First-principles data

crystal	space group	system	observed	theory	remark	result
La2ScGaO6 (lanthanum scandium gallium oxide)	#123	-	-	r²SCAN	doubtful	harmonic average of the effective mass of holes over crystal directions 0.812 m₀
Zn2Te3O8	#15	-	-	GGA-PBEsol	doubtful	harmonic average of the effective mass of holes over crystal directions 4.466 m₀
MgCdZn2O4	Cm	-	-	GGA-PBE	-	harmonic average of the effective mass of holes over crystal directions 0.587 m₀
TaCu3As2I2	#35	-	-	PW91	-	harmonic average of the effective mass of holes over crystal directions 0.501 m₀
GeTiO2Se	#25	-	-	GGA-PBEsol	doubtful: the gap is so narrow that the bands may be inverted	harmonic average of the effective mass of holes over crystal directions 0.115 m₀
LiAsBr4	#12	-	-	PBE+D3(BJ)	-	harmonic average of the effective mass of holes over crystal directions 0.950 m₀; shear modulus (VRH average) 9.76 GPa; Hill Young's modulus E_H 24.62 GPa; ν_H 0.261
antifluorite K2Se	-	biaxial ε_∥ = -1.5%, (001) plane	-	r²SCAN	doubtful	harmonic average of the effective mass of holes over crystal directions 2.903 m₀
galena (PbS)	-	+0.8% uniaxial deformation along [001]	unstrained PbS (halite, Fm-3m): hole mass 0.1 m_e (density-of-states)	r²SCAN	-	harmonic average of the effective mass of holes over crystal directions 0.146 m₀; energy relative to the unstrained structure 0.617 meV per atom; stress along the uniaxial loading direction (positive for tension) 1.033 GPa
Al3As2Sb	#156	-	-	GGA-PBEsol	-	harmonic average of the effective mass of holes over crystal directions 0.227 m₀; shear modulus (VRH average) 34.93 GPa; Hill Young's modulus E_H 88.76 GPa; elastic tensor component C11 116.8 GPa; elastic tensor component C12 40.48 GPa
Y2O3 (yttrium oxide)	#11	(010) in-plane biaxial strain of +1.5%, no out-of-plane cell relaxation	-	LDA	-	harmonic average of the effective mass of holes over crystal directions 1.178 m₀; energy relative to the unstrained structure 7.507 meV per atom; direction-averaged in-plane stress σ_ip (positive for tension) 5.925 GPa
BaPbZr2O6 (barium lead zirconium oxide)	#25	at a pressure of 2.5 GPa	-	SCAN	doubtful	harmonic average of the effective mass of holes over crystal directions 1.681 m₀
Al2CS	#156	biaxial ε_∥ = -0.8%, (11-20) plane	-	SCAN	-	harmonic average of the effective mass of holes over crystal directions 0.541 m₀
ordered Li2Si0.5Ge0.5O3	#8	-2.4% uniaxial deformation along [001]	-	GLLB-SC	doubtful: the differences between the cells may be largely numerical noise or rounding	harmonic average of the effective mass of holes over crystal directions 2.723 m₀
ordered InP0.75As0.25	#38	-	-	r²SCAN+rVV10	-	harmonic average of the effective mass of holes over crystal directions 0.153 m₀
Pb2NiWO6 (lead nickel tungsten oxide)	#225	+2% [001] uniaxial strain, lateral dimensions fixed	-	r²SCAN	doubtful	harmonic average of the effective mass of holes over crystal directions 0.711 m₀
ordered MoS0.5Se1.5	-	free-standing 2D crystal, ε_biax = -1.6% in plane	-	GLLB-SC	-	harmonic average of the effective mass of holes over crystal directions 0.639 m₀